1. clean W(110) surface, surface W atom (bonded to 10 W, and to Cl of the adsorbate; level with the adsorbate-free surface's top heavy atom; one of 9 alike) beside reacted WOCl4 (split into ClOW (on W) and 3 × Cl (on W)), coverage 0.88 × 10¹⁴ cm⁻²: r2SCAN ΔSCF on r2SCAN+rVV10 geometries (remark: its lab check passed, but had no case like this; other products may be lower) W 4f7/2 BE (vs. E_F, one-point calibration to experiment) 31.21 eV, W 4f7/2 chemical shift referenced to the substrate's own W 4f7/2 line -0.19 eV, initial-state component of the W 4f7/2 binding energy shift with respect to the substrate line 0.00 eV, final-state (screening) contribution to the W 4f7/2 binding energy shift from the substrate line -0.19 eV